Simulation summary

C3H9ClSi (P21/m), +2% biaxial strain in the (100) plane; r2SCAN+D3(BJ); conduction-band effective mass 0.54 m₀
NbSeSH (R3m); r2SCAN+D3(BJ); conduction-band effective mass 0.69 m₀
AsNS2Cl6 (Immm, #71), same cell size and shape as SbNS2Cl6; rev-vdW-DF2; conduction-band effective mass 0.60 m₀
KIrS2 (P-3m1, #164); r2SCAN+D3(BJ); conduction-band effective mass 0.45 m₀
Mg5MnS6 (C2/m, #12); GGA-PBEsol (remark: doubtful); conduction-band effective mass 0.83 m₀
Sr3Sb2O8 (R-3m, #166); r²SCAN; conduction-band effective mass 0.40 m₀
ordered Li2Sn0.5Si0.5S3 (Cm, #8); r²SCAN (remark: doubtful); conduction-band effective mass 0.43 m₀
Cs2PtBi2 (Cmcm, #63); r²SCAN; conduction-band effective mass 0.27 m₀
Y3GaO6 (Cmc21, #36), ε = +2.4% along [100], all other strain components zero; HSE06; conduction-band effective mass 0.45 m₀
Mg2Cd3Se3Te2 (R3m), -4.5% biaxial strain in the (10-10) plane; r²SCAN; conduction-band effective mass 0.13 m₀
NbVO5 (Cc), +2% uniaxial strain along [010]; LAK (remark: doubtful); conduction-band effective mass 1.96 m₀
CdSnSeTe (P63mc); HSE06; conduction-band effective mass 0.12 m₀
LiTaRhTl (F-43m); LDA; conduction-band effective mass 3.92 m₀
PbZnSSe (R3m), at 2 GPa; r2SCAN+rVV10; conduction-band effective mass 0.58 m₀
wurtzite CdS (P63mc), +1% uniaxial strain along [1-100], other dimensions held; PBEsol+D3(BJ); conduction-band effective mass 0.10 m₀; vs expt.: unstrained CdS (P63mc): electron mass 0.2 m_e (at Γ)
Cd4Te3Se (P-43m), +1.6% biaxial strain in the (001) plane, other dimensions held; GGA-PBEsol; conduction-band effective mass 0.04 m₀
Sr2Cu2MgO2Se2 (I4/mmm, #139), pressure: 4 GPa; r²SCAN; conduction-band effective mass 0.24 m₀
TlIn4I5 (R-3m, #166); WC (remark: doubtful); conduction-band effective mass 0.24 m₀
ordered InSe0.5S0.5 (P-6m2, #187), (0001) plane strained biaxially by +1%; r2SCAN+D3(BJ); conduction-band effective mass 0.14 m₀
Al6N5As (R3, #146), (0001) plane strained biaxially by -1%; rSCAN; conduction-band effective mass 0.27 m₀
ordered GaP0.6As0.4 (C2, #5); r²SCAN (remark: doubtful); conduction-band effective mass 0.19 m₀
C4Cl3CoO4Ge (R3, #146), pressure: 0.5 GPa; HSE06+D3(BJ); conduction-band effective mass 2.18 m₀
C3H3ClN2O3 (P21/m, #11); r2SCAN+D3(BJ); conduction-band effective mass 4.16 m₀
MgCdZnSnS4 (I-4, #82); GGA-PBEsol; conduction-band effective mass 0.51 m₀
MgAsF5 (Immm, #71); GGA-PBEsol (remark: doubtful); conduction-band effective mass 0.96 m₀
ordered GaSe0.75S0.25 (P63mc, #186), ε_[1-100] = -2.4%, uniaxial; r²SCAN; conduction-band effective mass 0.43 m₀
ordered PbI1.5Br0.5 (P-3m1, #164), same cell size and shape as Ba2I3Br; optB88-vdW; conduction-band effective mass 0.51 m₀
Cd2TiO4 (P4322, #95), same cell size and shape as Zn2TiO4; r²SCAN; conduction-band effective mass 0.85 m₀
Ba2CdN2 (I4/mmm); GLLB-SC; conduction-band effective mass 0.68 m₀
ordered Hg0.375Mg0.625S0.875Se0.125 (P3m1, #156), (0001) plane strained biaxially by -1%; r²SCAN; conduction-band effective mass 0.20 m₀
ZnWO4 (P2/c), +1% biaxial strain in the (010) plane; GGA-PBEsol; conduction-band effective mass 1.53 m₀
MgAl2Se2S2 (C2, #5); GGA-PBEsol; conduction-band effective mass 0.22 m₀